Simulation summary

We ran DFT (r2SCAN) on UPd2Ge2 (I4/mmm, No. 139) and found that its heat of formation is -0.60 eV/atom.
When RbAuSe (Cmcm, No. 63) is calculated with r2SCAN+rVV10, the computed electronic band gap is 2.10 eV.